formula & space group & system & theory & remark & result \\
\hline
LiInSe2 & Pna21 & (010) surface, 12.8 Å film & r2SCAN+rVV10 & - & EA 4.0 eV \\
GaVC2 & No. 186 & (11-20) surface plane, thickness t = 8.2 Å & HSE06 hybrid DFT & - & calculated smallest valence-to-conduction band gap at the same k-point 1.248 eV \\
MoSeTe & No. 62 & nanosheet, 1-layer & rVV10 & - & formation enthalpy -0.3 eV/atom \\
alpha-lithium nitride & - & (10-10) surface plane, thickness t = 18.8 Å & HSE06@PBE & doubtful: the cell may not be fully relaxed & calculated smallest valence-to-conduction band gap at the same k-point 2.090 eV \\
TiNbN2 & No. 141 & (001) surface plane, thickness t = 8.7 Å & DFT (PBE) & - & surface energy 1.2 J/m^2 \\
Mg2CdO3 & No. 12 & (100) surface plane, thickness t = 6.6 Å & DFT (PBEsol) & - & EA 3.1 eV \\
ordered Hf0.5Ti0.5O2 & No. 8 & oxygen-site nitrogen (N_{O}) (next to 1 Hf and 2 Ti), 12.5% N substitution & revPBE & - & M_tot per cell 1 Bohr magnetons; maximum local spin moment 0.693 Bohr magnetons \\
TiPdSi2 & Pmn21 & Ge substituting for Si (next to 4 Pd, 4 Si and 3 Ti), 1 in 16 & DFT (PBE) & doubtful: it includes the strain energy of another functional's geometry & substitution energy E_sub 0.4 eV \\
Hf2TiGeO8 & No. 3 & - & optB88-vdW & - & volume per atom 13 Å^3/atom \\
chalcopyrite cadmium germanium arsenide & - & (110) surface plane, thickness t = 4.3 Å & DFT (PBE) & - & ionization potential (IP) 5.3 eV \\
Hf3S4Se2 & - & V substituting for Hf (next to 5 S and 1 Se) in a sheet, 1 in 9 & PW91 & doubtful: the moment doesn't fit the electron count, so bands are partly filled on this k-mesh & M_tot per cell 1.454 Bohr magnetons; maximum local spin moment 1.334 Bohr magnetons \\
HfSiO4 (hafnium silicate) & No. 65 & oxygen-site phosphorus (P_{O}) (next to 1 Si), 12.5% P substitution & DFT (PBEsol) & doubtful: the moment doesn't fit the electron count, so bands are partly filled on this k-mesh & M_tot per cell 0.897 Bohr magnetons; maximum local spin moment 0.294 Bohr magnetons \\